{"formula": "intermetallic BaMg3Ga", "sg": "P21/m, No. 11", "xc": "r2SCAN meta-GGA", "44 component of the elastic stiffness tensor in Voigt notation [GPa]": 32.9, "55 component of the elastic stiffness tensor in Voigt notation [GPa]": 11.1, "66 component of the elastic stiffness tensor in Voigt notation [GPa]": 25.7, "15 component of the elastic stiffness tensor in Voigt notation [GPa]": -0.9, "25 component of the elastic stiffness tensor in Voigt notation [GPa]": 0.9, "35 component of the elastic stiffness tensor in Voigt notation [GPa]": -10.0}